crystal & space group & system & method & result \\
\hline
triclinic Fe$_{9}$O$_{10}$ & P$\bar{1}$, #2 & double counting: fixed, kelvin: 600 & PBEsol+DMFT at 600 K with a fixed double counting, paramagnetic & paramagnet's largest lasting local moment along one axis by DMFT 4.10 μB; largest instantaneous local moment along one axis by DMFT 4.18 μB \\
La5Mo4O16 & P1 & - & r2SCAN+DMFT at 600 K, paramagnetic & paramagnet's largest lasting local moment along one axis by DMFT 2.64 μB \\
tetragonal Cr$_{2}$CuO$_{4}$ & I4$_{1}$/amd, #141 & double counting: fixed, bands: pbesol, kelvin: 600 & PBEsol+DMFT at 600 K with a fixed double counting, paramagnetic & paramagnet's largest lasting local moment along one axis by DMFT 2.90 μB; largest instantaneous local moment along one axis by DMFT 3.05 μB \\
monoclinic Na$_{2}$O$_{9}$Ti$_{4}$ & C2/m, #12 & double counting: following, bands: pbesol, kelvin: 600 & PBEsol+DMFT at 600 K with no U on the anions, paramagnetic & paramagnet's largest lasting local moment along one axis by DMFT 0.04 μB; largest instantaneous local moment along one axis by DMFT 1.31 μB \\